Calculated properties

PBEsol ΔSCF on r2SCAN+rVV10 geometries predicts that a C atom (bonded to 3 C, and to Ru of the surface) of intact adsorbed Pt(MeCp)Me3 on bare (110) face of RuAl (adsorbed at a surface density of 1.00 × 10¹⁴ per cm²) (remark: not checked against measurements; partly dissociated, with a bond stretched by over 18%; at best metastable, as a reacted form is lower) has a core-level C 1s binding-energy shift (relative to C bonded to 3 C and Pt in gaseous Pt(MeCp)Me3, after adding the adsorbate-free surface's work function) of -1.52 eV.
r2SCAN+rVV10//rev-vdW-DF2 gives Si-terminated hexagonal MoSi2(10-11) covered with atomic iodine (slab area 1.07 × 10⁻¹⁴ cm² per cell) (remark: not checked against measurements; the surface itself rearranges) an adsorbate formation energy averaged over the layer, 0.9 nm⁻², with the chemical potential set by I2(g) of -1.75 eV, an adsorbate formation energy averaged over the layer, 1.9 nm⁻², with the chemical potential set by I2(g) of -1.65 eV, an adsorbate formation energy averaged over the layer, 2.8 nm⁻², with the chemical potential set by I2(g) of -1.57 eV, an adsorbate formation energy averaged over the layer, 3.7 nm⁻², with the chemical potential set by I2(g) of -1.52 eV, an adsorbate formation energy averaged over the layer, 4.7 nm⁻², with the chemical potential set by I2(g) of -1.45 eV and an adsorbate formation energy averaged over the layer, 6.6 nm⁻², with the chemical potential set by I2(g) of -1.32 eV.
scalar-relativistic r2SCAN gives a single gas-phase pair of neutral Fe and Ag atoms (lowest-energy state found, zero impact parameter, as a function of c.m. collision energy) (remark: not checked against measurements) a classical turning point at 1000 eV of 0.605 Å and a classical turning point at 3000 eV of 0.4299 Å.
PBEsol ΔSCF on r2SCAN+rVV10 geometries predicts that a C atom (in C4H12N2Sn; bonded to 3 H and N; one of 4 alike) of reacted Sn(NMe2)4 (split into C4H12Cl2N2Sn (with Cl2 from the slab, with no bond to the surface) and 2 × C2H6N (on Si)) on Cl-terminated Si(100)-(2×1) (one Cl per dimer atom) (adsorbed at a surface density of 0.85 × 10¹⁴ per cm²) (remark: not checked against measurements; other products may be lower) has a XPS chemical shift of C 1s relative to carbon bonded to 3 H and N in gaseous tetrakis(dimethylamino)tin of -0.08 eV.
LAK gives MoPt2 (Immm) (remark: not checked against measurements; the lattice has imaginary phonons at 295 K in one or more functionals) a specific Sharvin conductance, (111) plane of 1.06 ×10¹⁵ S/m² and a direction-averaged specific Sharvin conductance of 0.888 ×10¹⁵ S/m².
detailed balance with unit sticking on RPBE//rev-vdW-DF2 predicts that SiH3Cl on the Si-terminated (110) surface of Mo3Si (remark: the same calculation in rev-vdW-DF2 missed its lab check on binding energies) has a log10(kd/s⁻¹) for desorption at 200 °C of 7.8, a log10(kd/s⁻¹) for desorption at 300 °C of 9.3 and a log10(kd/s⁻¹) for desorption at 400 °C of 10.4.
RPBE//PBE0-D3(BJ) predicts that the gas-phase reaction Al(CH3O)(CH3)2 → Al(CH3O)(CH3) + CH3 (remark: not checked against measurements) has a ΔH_298K of reaction of 303.7 kJ mol⁻¹.
LAK on r2SCAN geometries gives an O atom (bonded to 4 In; 3.86 Å from the defect) at an O vacancy (charge 0; the missing O was bonded to 2 In and 2 Zn; nearest metals In at 1.7 Å, Zn at 2.2 Å, In at 2.4 Å, Zn at 2.6 Å and Zn at 3.3 Å) in amorphous InZnO_x (In/Zn = 2/1) (remark: such values missed their lab check; a learned potential made the glass) a ¹⁷O NMR quadrupolar coupling parameter C_Q of 3.35 MHz.
r2SCAN+rVV10 predicts that the reaction RuCp2 → Ru(C5H5)* + C5H5* (RuCp2 = bis(cyclopentadienyl)ruthenium) on bare (110) face of NiAl (0.92 nm² of surface per supercell) (remark: not checked against measurements; other bonds change too) has a ΔEr for forming the adsorbed products from the non-interacting reactants, with the surface annealed of -0.86 eV.
r²SCAN gives a Ga atom (bonded to 4 O; 3.65 Å from the defect) at interstitial H (charge -1; as H on metal; nearest metals Zn at 1.7 Å, Zn at 1.8 Å, Ga at 3.0 Å, Ga at 3.0 Å and Zn at 3.2 Å) in a-InGaZnO4 (remark: not checked against measurements; a learned potential made the glass; usually not the lowest form at this charge; without the cell's charged background, about 0.2 eV higher per unit of positive charge; with the core hole its sign may differ) an initial-state chemical shift of the Ga 1s binding energy from its mean in the defect-free film of 0.04 eV and a Ga 1s binding energy shift without final-state effects, relative to the same atom in the absence of the defect of -0.11 eV.
a collision-limit estimate on ωB97M(2)//PBE0-D3(BJ) gives the gas-phase reaction Hf(NMe2)4(py) → Hf(NMe2)4 + pyridine (py: pyridine) (remark: not checked against measurements) a log10 of an upper bound on the high-pressure rate constant in s⁻¹ at 200 °C of 12.7.
ωB97M(2)//PBE0-D3(BJ) gives the gas-phase reaction [Al(OiPr)3]2 → 2 Al(OiPr)3 (remark: not checked against measurements) a ΔH_diss at 298 K of 280.8 kJ mol⁻¹.
B3LYP-D4/C-PCM with 12 explicit outer waters gives the water-solvated [Ti(C8H5O4)(OH)3(H2O)2] complex (octahedral, singlet, ligand bound by 1 carboxyl O, protonated at carboxyl O; ligand, in any protonation state: phthalate) an average bond distance between Ti and the carboxyl O of the ligand of 2.066 Å, an average Ti–O distance to the hydroxo ligands of 1.850 Å, a mean Ti–O(water) bond distance of 2.163 Å, a number of H-bonds donated by the solute to the outer waters of 5 and a number of H-bonds accepted from outer-shell waters of 7.
DD-r2SCAN predicts that the N_O–N_O complex in bixbyite diindium trioxide (energetically preferred configuration in each charge state) (remark: not checked against measurements) has an Ω_rel for q = +2 with EF at the valence-band maximum of 7.3 Å3 and an Ω_rel for q = +2 with EF at the conduction-band minimum of 18.6 Å3.
binary-encounter-Bethe (BEB) theory on Hartree-Fock orbitals with an ωB97M-V threshold gives gaseous Ag(NH3) (name: amminesilver) (remark: not checked against measurements; Hartree-Fock's electronic state may differ from DFT's) a Maxwellian electron-impact ionization rate coefficient at Te = 2 eV of 2.1e-15 m³/s, a Maxwellian electron-impact ionization rate coefficient at Te = 3 eV of 7.6e-15 m³/s, a Maxwellian electron-impact ionization rate coefficient at Te = 5 eV of 2.6e-14 m³/s and a Maxwellian electron-impact ionization rate coefficient at Te = 10 eV of 8.4e-14 m³/s.
HSE06 gives near-interfacial V_O defect containing 2 added F atoms, a-HfO2 on a-In2O3 (6.5 Å into the a-In2O3 from interface 1) (remark: one site in one model; a lower structure may be missing; not checked against measurements) a total detachment energy of 2 F to free atoms, Fermi level at the valence band edge of amorphous In2O3 of 5.49 eV, a binding energy against dissociation into 2 free F atoms (positive = bound), at EF = EV + Eg/2 of amorphous In2O3 of 6.52 eV and an E_bind(2 F) referenced to free atoms, positive for binding, at EF = EC of a-In2O3 of 8.55 eV.
r2SCAN+rVV10 + harmonic transition-state theory on rescaled r2SCAN geometries and vibrations gives nitrogen interstitial migration in TiSi2 (titanium disilicide) (Fddd) (a < b < c setting, along [001], the slowest diffusion direction) (remark: not checked against measurements) a log₁₀ D (D in m²/s) at 100 °C of -20.0, a log₁₀ D (D in m²/s) at 400 °C of -14.0, a log₁₀ D (D in m²/s) at 800 °C of -11.3, an activation energy for diffusion from the Arrhenius slope at 400 °C of 1.00 eV and a log10 of the diffusion pre-exponential factor D0 (m²/s) at 400 °C of -6.6.
ωB97X-D3(BJ) predicts that gaseous PH(tBu)⁺ (singlet, rearranged, cation of: (tert-butyl)hydridophosphorus) has a Hirshfeld charge q(P) of 0.39 e.
one-shot HSE06 on r2SCAN+rVV10 orbitals and geometries predicts that a free-standing ZrO2 slab (parent phase: monoclinic P21/c, orientation: (011), cation layers: 8) (peroxide-type oxygen adsorption on both sides, 3 O per side per 38 Å² cell) (remark: this method missed its lab check; the k-mesh can miss a band edge) has a mean bulk-based ionization potential (IP) of the top and bottom surfaces of 8.39 eV.
RPBE ΔSCF on r2SCAN+rVV10 geometries gives a surface Si atom (bonded to 4 Ni and Si, and to F of the adsorbate; 0.1 Å above the adsorbate-free surface's top heavy atom; one of 2 alike) beside reacted XeF2 (split into Xe (on Ni) and 2 × F (on Si)) on pristine (010) facet of Pnma NiSi (smallest lattice constant b) (adsorbed at a surface density of 0.89 × 10¹⁴ per cm²) (remark: its lab check passed, but had no case like this; the thin slab distorts; the surface is metastable, as it has a lower form; other products may be lower) an EB(Si 2p3/2) (EF = 0, calibrated to one experimental line) of 100.12 eV and a Si 2p3/2 core-level shift with respect to the substrate line of 0.44 eV.
rev-vdW-DF2 gives the reaction cyclo[CH2CH2CH2CH2CH2]* → cyclo[CH2CH2CH2CH2CH]* + H* on Si-terminated TiSi(210) (axes b < c < a) (remark: this method missed its lab check) a transition-state energy relative to the adsorbed reactant of 0.94 eV and an apparent activation energy relative to the gas-phase reactant of 0.40 eV.
r2SCAN+rVV10 on rev-vdW-DF2 geometries gives an ordered monolayer of the alkyne C14H26 (R-C≡CH → RCC* + ½ H2, R = dodecyl) on bare Cu(111) surface (4.55 molecules/nm², 1 per cell) (remark: not checked against measurements) a SAM formation energy per molecule vs the unfunctionalized surface and gas-phase precursor (negative if exothermic) of -1.89 eV and a substrate work function before coating of 4.94 eV.
scalar-relativistic r2SCAN gives a single gas-phase pair of neutral Ti and As atoms (lowest-energy electronic state found) an ε_HOMO(R = 0.25 Å) of -5.04 eV, an ε_HOMO(R = 0.3 Å) of -4.55 eV, an ε_HOMO(R = 0.35 Å) of -4.22 eV, an ε_HOMO(R = 0.4 Å) of -5.64 eV, an ε_HOMO(R = 0.45 Å) of -5.03 eV and an ε_HOMO(R = 0.5 Å) of -4.26 eV.
optB88-vdW//rev-vdW-DF2 gives the reaction star-C4* → CCC* + C* on Ru/Si-terminated CsCl-type RuSi(110) (star-C4: three bare carbon atoms around a fourth) (remark: not checked against measurements) a ΔE_rxn (species adsorbed separately) of 0.04 eV.